Computed values

| formula | symmetry | system | theory | result |
|---|---|---|---|---|
| Li2RhPtGa4 | R-3m | -1% biaxial strain in the (0001) plane | PBE | density of states within about 0.2 eV of the Fermi level 0.331 states/eV per atom; energy relative to the unstrained cell 2.046 meV/atom; mean in-plane stress, positive in tension -2.080 GPa |
| monoclinic AgCuAl3 | Cm, #8 | +1.6% strain applied along the [100] axis | SCAN | density of states within about 0.2 eV of the Fermi level 0.315 states/eV per atom |
| trigonal VW2CN2 | P3m1, #156 | - | SCAN | density of states within about 0.2 eV of the Fermi level 0.334 states/eV per atom |
| rhombohedral NiCu | R-3m, #166 | lattice fixed to that of PtCu | PBE | density of states within about 0.2 eV of the Fermi level 1.179 states/eV per atom; mean Fermi velocity 2.827 10⁵ m/s; spin polarisation near the Fermi level -59.12 %; largest spin moment on one atom 0.467 μB |